Relaxed structures from a DFT study of these cases:
- a layer of atomic H on the Co/Si-terminated CoSi2(110) surface; 9.9 H atoms/nm²
- subsurface interstitial H under the Co/Si-terminated CoSi2(110) surface
- inward diffusion of H at the Co/Si-terminated CoSi2(110) surface
- outward diffusion of H at the Co/Si-terminated CoSi2(110) surface
- the transition state for diffusion of H into the Co/Si-terminated CoSi2(110) surface

They can include metastable forms, forms that only their symmetry keeps from distorting, and reference structures, such as a clean host or a free molecule. Many lattices were held, and may come from another functional. Learned potentials proposed many of the starting structures, and made any amorphous part.

A slab (24 Co, 8 H and 48 Si atoms), relaxed in rev-vdW-DF2 with the first 24 atoms held:
80
Lattice="9.2596 0 0 -3.0865 8.73 0 0 0 23" pbc="T T F"
Si 0.772 1.091 5.5
Co 3.086 1.091 5.5
Si 5.401 1.091 5.5
Co 0 3.274 5.5
Si 2.315 3.274 5.5
Si 6.945 3.274 5.5
Si -0.772 5.456 5.5
Si 3.858 5.456 5.5
Co 6.173 5.456 5.5
Si 0.772 7.639 5.5
Co 3.086 7.639 5.5
Si 5.402 7.639 5.5
Co 0 0 7.39
Si 2.315 0 7.39
Si 6.945 0 7.39
Si -0.772 2.183 7.39
Si 3.858 2.183 7.39
Co 6.173 2.183 7.39
Si 0.772 4.365 7.39
Co 3.087 4.365 7.39
Si 5.401 4.365 7.39
Si -2.315 6.548 7.39
Co 0 6.548 7.39
Si 2.315 6.548 7.39
Si 0.749 1.099 9.286
Co 3.069 1.107 9.3
Si 5.387 1.094 9.29
Si 6.927 3.183 9.267
Co -0.013 3.286 9.276
Si 2.309 3.294 9.295
Si -0.691 5.504 9.266
Si 3.848 5.451 9.299
Co 3.086 7.639 9.3
Si 5.403 7.645 9.295
Si 0.761 7.658 9.288
Co 6.216 5.427 9.35
H 7.058 4.826 10.402
Si 6.896 0 11.211
Co 9.215 0.05 11.188
Si 2.288 0.061 11.204
Si 3.796 2.186 11.207
Co 6.12 2.189 11.198
Si 8.449 2.226 11.173
Si 5.299 4.349 11.239
Si 0.72 4.393 11.168
Co 3.027 4.391 11.199
Si -2.341 6.646 11.235
Co -0.026 6.603 11.195
Si 2.293 6.59 11.206
Si 0.675 1.135 13.095
Si 5.382 1.134 13.093
Co -0.061 3.336 13.059
Si 2.274 3.324 13.093
Si 6.877 3.289 13.119
Si -0.809 5.506 13.09
Si 3.775 5.473 13.11
Co 6.106 5.487 13.067
Si 0.676 7.664 13.107
Si 5.378 7.669 13.079
Co 3.034 1.127 13.175
Co 3.023 7.668 13.17
Si 6.899 0.118 14.929
Si 3.831 2.295 14.922
Si 2.212 6.528 14.934
Si -0.891 8.707 14.948
Si -0.73 2.208 14.992
Co 6.113 2.248 15.04
Si 0.687 4.357 14.97
Si 5.389 4.454 15.006
Si 6.834 6.514 15.006
Co -0.087 6.551 15.049
Co 6.075 8.722 14.986
Co 3.026 4.404 15.058
H 6.006 0.972 16.08
H 2.963 3.139 16.107
H 6.242 3.461 16.111
H -0.161 5.315 16.104
H 3.064 5.674 16.113
H 5.909 7.51 16.054
H 0.01 7.804 16.092

A slab (24 Co, 8 H and 48 Si atoms), relaxed in rev-vdW-DF2 with the first 24 atoms held:
80
Lattice="9.2596 0 0 -3.0865 8.73 0 0 0 23" pbc="T T F"
Si 0.772 1.091 5.5
Co 3.086 1.091 5.5
Si 5.401 1.091 5.5
Co 0 3.274 5.5
Si 2.315 3.274 5.5
Si 6.945 3.274 5.5
Si -0.772 5.456 5.5
Si 3.858 5.456 5.5
Co 6.173 5.456 5.5
Si 0.772 7.639 5.5
Co 3.086 7.639 5.5
Si 5.402 7.639 5.5
Co 0 0 7.39
Si 2.315 0 7.39
Si 6.945 0 7.39
Si -0.772 2.183 7.39
Si 3.858 2.183 7.39
Co 6.173 2.183 7.39
Si 0.772 4.365 7.39
Co 3.087 4.365 7.39
Si 5.401 4.365 7.39
Si -2.315 6.548 7.39
Co 0 6.548 7.39
Si 2.315 6.548 7.39
Si 0.773 1.096 9.279
Co 3.1 1.086 9.317
Si 5.412 1.103 9.296
Co 0 3.279 9.3
Si 2.319 3.267 9.282
Si 6.941 3.275 9.287
Si 3.861 5.443 9.28
Si -0.77 5.463 9.292
Co 6.172 5.456 9.279
Si 0.76 7.626 9.299
Co 3.094 7.634 9.268
Si 5.414 7.643 9.28
Si 7.003 0.045 11.098
Si 2.282 6.473 11.087
Co 0.019 0.024 11.177
Si 2.323 0.024 11.219
Si -0.762 2.222 11.212
Si 3.845 2.164 11.223
Co 6.181 2.209 11.199
Co 3.072 4.34 11.175
Si 0.738 4.353 11.211
Si 5.388 4.383 11.169
Co -0.032 6.544 11.212
Si 6.917 6.556 11.162
H 2.096 8.327 11.893
Co 2.94 7.711 12.93
Co 6.115 5.493 13.048
Si 0.69 1.092 13.097
Si 5.394 1.21 13.127
Si 2.319 3.32 13.084
Si 6.892 3.304 13.124
Si -0.816 5.49 13.111
Si 3.78 5.51 13.063
Si 5.334 7.664 13.053
Co 3.035 1.12 13.212
Co -0.022 3.312 13.175
Si 0.608 7.626 13.169
Si 8.446 2.102 14.942
Si 3.813 2.332 14.943
Si 0.785 4.498 14.904
Si 2.141 0.006 15
Co 3.072 4.48 15.016
Si 5.418 4.454 15.005
Si 6.84 6.497 15.009
Si 2.308 6.693 14.993
Si 3.698 8.71 14.987
Co 6.016 8.677 14.968
Co 6.095 2.228 15.062
Co -0.08 6.58 15.093
H 5.935 1.059 16.123
H 2.932 3.265 16.094
H 6.243 3.418 16.135
H -0.06 5.277 16.128
H 3.182 5.635 16.1
H 5.912 7.474 16.058
H -0.074 7.84 16.149

A slab (24 Co, 8 H and 48 Si atoms), relaxed in rev-vdW-DF2 with the first 24 atoms held:
80
Lattice="9.2596 0 0 -3.0865 8.73 0 0 0 23" pbc="T T F"
Si 0.772 1.091 5.5
Co 3.086 1.091 5.5
Si 5.401 1.091 5.5
Co 0 3.274 5.5
Si 2.315 3.274 5.5
Si 6.945 3.274 5.5
Si -0.772 5.456 5.5
Si 3.858 5.456 5.5
Co 6.173 5.456 5.5
Si 0.772 7.639 5.5
Co 3.086 7.639 5.5
Si 5.402 7.639 5.5
Co 0 0 7.39
Si 2.315 0 7.39
Si 6.945 0 7.39
Si -0.772 2.183 7.39
Si 3.858 2.183 7.39
Co 6.173 2.183 7.39
Si 0.772 4.365 7.39
Co 3.087 4.365 7.39
Si 5.401 4.365 7.39
Si -2.315 6.548 7.39
Co 0 6.548 7.39
Si 2.315 6.548 7.39
Si 0.761 1.111 9.286
Co 3.087 1.095 9.301
Si 5.405 1.104 9.302
Co -0.019 3.29 9.288
Si 2.3 3.276 9.292
Si 6.922 3.278 9.292
Si 3.842 5.37 9.263
Si -0.781 5.479 9.294
Co 6.159 5.466 9.281
Si 0.757 7.636 9.301
Si 5.478 7.682 9.261
Co 3.125 7.613 9.357
H 3.969 7.013 10.408
Si 2.29 0.047 11.204
Co 9.23 0.048 11.183
Si 6.915 0.099 11.25
Si -0.793 2.241 11.197
Si 3.81 2.187 11.21
Co 6.133 2.236 11.202
Si 0.71 4.374 11.192
Co 3.031 4.379 11.189
Si 5.361 4.405 11.18
Si 2.203 6.544 11.244
Co -0.068 6.577 11.206
Si 6.888 6.572 11.174
Si 0.679 1.115 13.098
Si 5.375 1.144 13.101
Co -0.045 3.327 13.133
Si 2.295 3.323 13.089
Si 6.875 3.295 13.129
Si -0.814 5.508 13.109
Si 3.775 5.488 13.092
Co 6.11 5.491 13.067
Si 0.666 7.662 13.125
Co 3.007 7.681 13.088
Si 5.367 7.672 13.071
Co 3.026 1.125 13.164
Si 3.8 2.287 14.94
Si 0.743 4.452 14.928
Si 2.184 0.018 14.981
Si 6.836 0.023 14.987
Si 8.474 2.147 14.962
Co 6.091 2.221 15.045
Co 3.049 4.434 15.037
Si 5.399 4.439 14.998
Si 6.851 6.513 15.002
Si 2.278 6.63 14.996
Co 6.05 8.703 14.989
Co -0.068 6.585 15.069
H 5.959 0.985 16.093
H 2.927 3.19 16.094
H 6.226 3.44 16.115
H -0.103 5.307 16.114
H 3.14 5.656 16.103
H 5.928 7.491 16.063
H -0.011 7.838 16.115

A slab (24 Co, 8 H and 48 Si atoms), relaxed in rev-vdW-DF2 with the first 24 atoms held:
80
Lattice="9.2596 0 0 -3.0865 8.73 0 0 0 23" pbc="T T F"
Si 0.772 1.091 5.5
Co 3.086 1.091 5.5
Si 5.401 1.091 5.5
Co 0 3.274 5.5
Si 2.315 3.274 5.5
Si 6.945 3.274 5.5
Si -0.772 5.456 5.5
Si 3.858 5.456 5.5
Co 6.173 5.456 5.5
Si 0.772 7.639 5.5
Co 3.086 7.639 5.5
Si 5.402 7.639 5.5
Co 0 0 7.39
Si 2.315 0 7.39
Si 6.945 0 7.39
Si -0.772 2.183 7.39
Si 3.858 2.183 7.39
Co 6.173 2.183 7.39
Si 0.772 4.365 7.39
Co 3.087 4.365 7.39
Si 5.401 4.365 7.39
Si -2.315 6.548 7.39
Co 0 6.548 7.39
Si 2.315 6.548 7.39
Si 0.778 1.092 9.275
Co 3.098 1.091 9.3
Si 5.418 1.102 9.3
Co 0.002 3.275 9.28
Si 2.322 3.277 9.293
Si 6.943 3.261 9.298
Si -0.765 5.457 9.286
Si 3.848 5.453 9.286
Co 6.173 5.452 9.27
Si 0.769 7.633 9.288
Co 3.085 7.641 9.299
Si 5.403 7.636 9.278
Si 2.33 0.012 11.196
Si -0.76 2.188 11.172
Si 3.855 2.173 11.199
Co 6.181 2.18 11.216
Si 0.766 4.351 11.18
Co 3.087 4.365 11.181
Si 5.404 4.356 11.151
Si -2.309 6.541 11.151
Co 0.01 6.545 11.185
Si 2.33 6.564 11.204
Co -3.081 8.728 11.15
Si 3.854 8.714 11.195
Si 0.757 1.066 13.041
Co 6.168 5.434 13.015
Si 5.446 7.614 13.034
Si 5.457 1.126 13.116
Co -0.013 3.264 13.081
Si 2.329 3.287 13.066
Si 3.842 5.445 13.073
Si -0.763 5.458 13.089
Si 0.727 7.616 13.088
Co 3.117 1.091 13.156
Si 6.936 3.25 13.153
Co 3.087 7.657 13.162
Si 6.977 0.08 14.932
Si 3.89 2.256 14.908
Si 0.758 4.333 14.949
Si 2.273 6.504 14.915
Si -0.833 8.68 14.936
Co 6.146 8.67 14.929
Si -0.556 2.143 15.045
Co 3.078 4.377 15.006
Si 5.421 4.473 14.982
Co -0.027 6.515 15.034
Si 6.882 6.473 14.977
Co 6.17 2.267 15.162
H 5.922 7.524 16.025
H 6.075 0.903 16.097
H 7.517 2.636 16.057
H 3.028 3.128 16.072
H -0.078 5.283 16.1
H 3.138 5.633 16.075
H 0.061 7.759 16.08
H 5.899 3.357 16.264

A slab (24 Co, 8 H and 48 Si atoms), relaxed in rev-vdW-DF2 with the first 24 atoms held:
80
Lattice="9.2596 0 0 -3.0865 8.73 0 0 0 23" pbc="T T F"
Si 0.772 1.091 5.5
Co 3.086 1.091 5.5
Si 5.401 1.091 5.5
Co 0 3.274 5.5
Si 2.315 3.274 5.5
Si 6.945 3.274 5.5
Si -0.772 5.456 5.5
Si 3.858 5.456 5.5
Co 6.173 5.456 5.5
Si 0.772 7.639 5.5
Co 3.086 7.639 5.5
Si 5.402 7.639 5.5
Co 0 0 7.39
Si 2.315 0 7.39
Si 6.945 0 7.39
Si -0.772 2.183 7.39
Si 3.858 2.183 7.39
Co 6.173 2.183 7.39
Si 0.772 4.365 7.39
Co 3.087 4.365 7.39
Si 5.401 4.365 7.39
Si -2.315 6.548 7.39
Co 0 6.548 7.39
Si 2.315 6.548 7.39
Si 0.762 1.095 9.285
Co 3.093 1.097 9.266
Si 5.412 1.091 9.295
Co -0.007 3.281 9.274
Si 2.317 3.276 9.291
Si 6.929 3.264 9.299
Si 3.857 5.443 9.289
Si -0.767 5.464 9.289
Co 6.175 5.455 9.306
Si 0.779 7.637 9.28
Co 3.096 7.632 9.302
Si 5.409 7.64 9.288
Si -0.779 8.728 11.101
Co 9.25 -0.001 11.178
Si 3.843 2.156 11.185
Co 6.162 2.168 11.206
Si 8.48 2.192 11.155
Si 0.776 4.359 11.164
Co 3.098 4.35 11.185
Si 5.419 4.366 11.207
Si 6.945 6.532 11.2
Co 0.017 6.558 11.18
Si 2.341 6.552 11.204
Si 3.844 8.707 11.211
Co -0.023 3.306 13.043
Co 3.032 1.017 13.063
Si 0.665 1.128 13.083
Si 5.395 1.089 13.102
Si 6.925 3.231 13.126
Si 2.321 3.254 13.075
Si 3.83 5.419 13.086
Co 6.18 5.447 13.149
Si -0.732 5.482 13.092
Si 0.785 7.581 13.097
Si 5.458 7.645 13.084
Co 3.113 7.623 13.179
H -0.965 8.627 13.449
Si 6.994 0.078 14.925
Si 5.365 4.307 14.92
Si 2.301 6.451 14.932
Si -2.278 6.581 14.941
Si 3.781 2.093 15.003
Si -0.686 2.206 15.018
Co 6.124 2.168 15.045
Si 0.716 4.312 14.977
Co 3.053 4.298 15.023
Co 6.166 8.721 15.021
Co 0.02 6.548 15.06
Si 2.351 0.101 15.316
H 6.017 7.441 16.047
H 6.096 0.892 16.094
H 2.935 3.146 16.117
H 6.195 3.441 16.103
H -0.123 5.315 16.1
H 3.163 5.544 16.085
H 0.207 7.611 16.213

A slab (24 Co, 8 H and 48 Si atoms), relaxed in rev-vdW-DF2 with the first 24 atoms held:
80
Lattice="9.2596 0 0 -3.0865 8.73 0 0 0 23" pbc="T T F"
Si 0.772 1.091 5.5
Co 3.086 1.091 5.5
Si 5.401 1.091 5.5
Co 0 3.274 5.5
Si 2.315 3.274 5.5
Si 6.945 3.274 5.5
Si -0.772 5.456 5.5
Si 3.858 5.456 5.5
Co 6.173 5.456 5.5
Si 0.772 7.639 5.5
Co 3.086 7.639 5.5
Si 5.402 7.639 5.5
Co 0 0 7.39
Si 2.315 0 7.39
Si 6.945 0 7.39
Si -0.772 2.183 7.39
Si 3.858 2.183 7.39
Co 6.173 2.183 7.39
Si 0.772 4.365 7.39
Co 3.087 4.365 7.39
Si 5.401 4.365 7.39
Si -2.315 6.548 7.39
Co 0 6.548 7.39
Si 2.315 6.548 7.39
Si 0.762 1.094 9.286
Co 3.092 1.096 9.259
Si 5.412 1.09 9.292
Co -0.006 3.278 9.267
Si 2.317 3.276 9.29
Si 6.933 3.261 9.304
Si 3.861 5.447 9.286
Si -0.763 5.464 9.295
Co 6.179 5.453 9.307
Si 0.779 7.633 9.283
Co 3.095 7.635 9.307
Si 5.407 7.637 9.288
Si -0.78 8.725 11.093
Si 3.844 2.158 11.177
Co 6.161 2.162 11.206
Si 8.481 2.191 11.156
Si 0.777 4.354 11.155
Co 3.105 4.354 11.176
Si 5.425 4.366 11.214
Si 6.949 6.528 11.207
Co 0.021 6.557 11.188
Si 2.343 6.551 11.209
Si 3.843 8.7 11.223
Co 6.164 8.722 11.178
Co 3.02 1.032 13.034
Co -0.024 3.306 13.037
Si 0.661 1.124 13.088
Si 5.385 1.084 13.101
Si 6.923 3.225 13.127
Si 2.317 3.258 13.068
Si 3.841 5.406 13.079
Si -0.725 5.483 13.098
Si 0.792 7.577 13.114
Si 5.448 7.637 13.078
Co 6.195 5.447 13.165
Co 3.102 7.607 13.199
H -0.942 8.609 13.428
Si 6.967 0.067 14.943
Si 5.361 4.304 14.922
Si 3.767 2.082 14.981
Si -0.701 2.201 15.01
Co 6.111 2.163 15.044
Si 0.725 4.272 14.972
Co 3.05 4.301 15.026
Si 2.317 6.459 14.978
Si -2.258 6.592 14.966
Co 6.133 8.72 14.999
Co 0.012 6.529 15.071
Si 2.348 0.051 15.262
H -0.252 5.246 16.021
H 6 7.457 16.041
H 6.076 0.9 16.104
H 2.943 3.142 16.115
H 6.18 3.429 16.108
H 3.17 5.505 16.111
H 1.222 7.031 16.106

A slab (24 Co, 8 H and 48 Si atoms), relaxed in rev-vdW-DF2 with the first 24 atoms held:
80
Lattice="9.2596 0 0 -3.0865 8.73 0 0 0 23" pbc="T T F"
Si 0.772 1.091 5.5
Co 3.086 1.091 5.5
Si 5.401 1.091 5.5
Co 0 3.274 5.5
Si 2.315 3.274 5.5
Si 6.945 3.274 5.5
Si -0.772 5.456 5.5
Si 3.858 5.456 5.5
Co 6.173 5.456 5.5
Si 0.772 7.639 5.5
Co 3.086 7.639 5.5
Si 5.402 7.639 5.5
Co 0 0 7.39
Si 2.315 0 7.39
Si 6.945 0 7.39
Si -0.772 2.183 7.39
Si 3.858 2.183 7.39
Co 6.173 2.183 7.39
Si 0.772 4.365 7.39
Co 3.087 4.365 7.39
Si 5.401 4.365 7.39
Si -2.315 6.548 7.39
Co 0 6.548 7.39
Si 2.315 6.548 7.39
Co 3.102 1.098 9.242
Si 0.814 7.609 9.244
Si 0.757 1.09 9.303
Si 5.412 1.103 9.296
Co -0.022 3.27 9.281
Si 2.302 3.278 9.285
Si 6.91 3.268 9.309
Si 3.842 5.447 9.289
Si -0.781 5.452 9.276
Co 6.16 5.465 9.322
Co 3.119 7.646 9.307
Si 5.428 7.669 9.328
Si -0.665 8.648 10.977
Si 6.934 0.004 11.215
Si 3.809 2.182 11.169
Co 6.129 2.183 11.219
Si 8.449 2.207 11.186
Si 0.724 4.344 11.188
Co 3.052 4.369 11.177
Si 5.378 4.384 11.228
Co -0.015 6.527 11.164
Si 6.901 6.526 11.233
Si 2.298 6.564 11.187
Co 0.034 0.027 11.274
H 1.437 0.423 12.224
Co 2.897 1.073 13.001
Si 5.28 1.109 13.096
Co -0.132 3.339 13.095
Si 2.221 3.297 13.068
Si -0.809 5.511 13.095
Si 3.73 5.46 13.087
Si 0.662 7.649 13.088
Co 3.011 7.664 13.122
Si 5.346 7.671 13.131
Si 6.831 3.24 13.16
Co 6.089 5.467 13.206
Si 0.484 1.222 13.353
Si 5.215 4.288 14.901
Si 6.894 6.65 14.941
Si 6.817 0.033 14.998
Si 3.627 2.122 14.982
Co 2.927 4.348 15.01
Si 0.596 4.377 15.011
Si 2.221 6.547 14.95
Co -0.085 6.608 15.045
Co 9.097 0.011 15.101
Si 2.222 0.107 15.06
Co 5.961 2.168 15.059
Si 8.379 2.28 15.156
H 5.896 0.908 16.108
H 2.806 3.208 16.109
H 6.011 3.437 16.125
H -0.206 5.438 16.137
H 3.081 5.565 16.074
H 5.962 7.42 16.116
H 0.089 7.781 16.103

A slab (24 Co, 8 H and 48 Si atoms), relaxed in rev-vdW-DF2 with the first 24 atoms held:
80
Lattice="9.2596 0 0 -3.0865 8.73 0 0 0 23" pbc="T T F"
Si 0.772 1.091 5.5
Co 3.086 1.091 5.5
Si 5.401 1.091 5.5
Co 0 3.274 5.5
Si 2.315 3.274 5.5
Si 6.945 3.274 5.5
Si -0.772 5.456 5.5
Si 3.858 5.456 5.5
Co 6.173 5.456 5.5
Si 0.772 7.639 5.5
Co 3.086 7.639 5.5
Si 5.402 7.639 5.5
Co 0 0 7.39
Si 2.315 0 7.39
Si 6.945 0 7.39
Si -0.772 2.183 7.39
Si 3.858 2.183 7.39
Co 6.173 2.183 7.39
Si 0.772 4.365 7.39
Co 3.087 4.365 7.39
Si 5.401 4.365 7.39
Si -2.315 6.548 7.39
Co 0 6.548 7.39
Si 2.315 6.548 7.39
Si 0.76 1.096 9.285
Co 3.091 1.098 9.264
Si 5.411 1.092 9.294
Co -0.01 3.281 9.277
Si 2.314 3.277 9.29
Si 6.926 3.263 9.301
Si 3.856 5.442 9.29
Si -0.767 5.464 9.288
Co 6.175 5.455 9.31
Si 0.778 7.636 9.28
Co 3.095 7.632 9.298
Si 5.409 7.64 9.287
Si -0.783 8.727 11.095
Co 9.248 0.003 11.178
Si 3.839 2.153 11.188
Co 6.157 2.169 11.21
Si 8.477 2.194 11.159
Co 3.096 4.345 11.187
Si 0.77 4.354 11.171
Si 5.42 4.371 11.216
Si 2.337 6.546 11.192
Si 6.939 6.533 11.209
Co 0.012 6.556 11.181
Si 3.844 8.712 11.2
Co 3.022 1.007 13.058
Si 0.655 1.126 13.095
Si 5.391 1.082 13.103
Si 2.316 3.248 13.075
Si 6.916 3.226 13.13
Co -0.034 3.305 13.058
Si 3.821 5.421 13.086
Si -0.729 5.481 13.093
Si 0.8 7.574 13.091
Co 3.117 7.621 13.147
Si 5.45 7.651 13.085
Co 6.181 5.451 13.173
H -0.941 8.585 13.395
Si 6.964 0.038 14.949
Si 5.345 4.278 14.905
Si -2.262 6.61 14.927
Si 3.761 2.089 15.005
Co 6.106 2.149 15.047
Si -0.712 2.201 15.021
Si 0.715 4.327 14.978
Co 3.044 4.303 15.018
Si 2.325 6.485 14.953
Co 6.149 8.723 15.027
Co 0.028 6.563 15.061
Si 2.332 0.103 15.283
H 6.068 0.883 16.099
H 2.919 3.155 16.115
H 6.171 3.435 16.102
H -0.113 5.337 16.108
H 3.178 5.529 16.087
H 6.032 7.436 16.057
H 0.215 7.655 16.192
